Simulation summary

the reaction CCHCHCHC* → CCHCHCC* + H* on Al/Ni-terminated NiAl(110) / harmonic transition-state theory on RPBE//rev-vdW-DF2 (remark: a much lower path may exist) / log10 of the forward rate constant in s⁻¹ (200 °C): -10.0 / log10 of the forward rate constant in s⁻¹ (300 °C): -6.0 / log10 of the forward rate constant in s⁻¹ (400 °C): -3.2 / log10 of the backward rate constant in s⁻¹ (300 °C, per site at unit coverages): -0.1
surface step BO* -> B* + O* on MnP-type RhSi (011), Si-terminated, in the b < a < c axis setting / harmonic transition-state theory on RPBE//rev-vdW-DF2 / log10 of the forward rate constant in s⁻¹ (200 °C): -11.4 / log10 of the forward rate constant in s⁻¹ (300 °C): -7.0 / log10 of the forward rate constant in s⁻¹ (400 °C): -3.9 / log10 of the backward rate constant in s⁻¹ (300 °C, per site at unit coverages): 13.1